Ba2Sn2Ge [C2/m, No. 12] by r²SCAN (remark: metallic, and in good metals electrons carry most of the heat) => K/μ 2.61, longitudinal speed of sound 2.81 km/s, transverse elastic wave velocity vt 1.42 km/s, average acoustic velocity 1.59 km/s, TD 145 K, amorphous limit of the lattice thermal conductivity 0.30 W/(m K)
TiV2O4 [Fd-3m] by r2SCAN+U => K/μ 2.68, longitudinal speed of sound 7.69 km/s, transverse elastic wave velocity vt 3.84 km/s, average acoustic velocity 4.31 km/s, TD 576 K, amorphous limit of the lattice thermal conductivity 1.7 W/(m K)
Y3SbO3 [C2/m, No. 12] by r²SCAN => K/μ 2.19, longitudinal speed of sound 5.55 km/s, transverse elastic wave velocity vt 2.95 km/s, average acoustic velocity 3.30 km/s, TD 371 K, amorphous limit of the lattice thermal conductivity 0.91 W/(m K)
Cu2HgSiTe3Se [Cm, No. 8] by r2SCAN+rVV10 => K/μ 2.48, longitudinal speed of sound 3.74 km/s, transverse elastic wave velocity vt 1.92 km/s, average acoustic velocity 2.15 km/s, TD 215 K, amorphous limit of the lattice thermal conductivity 0.48 W/(m K)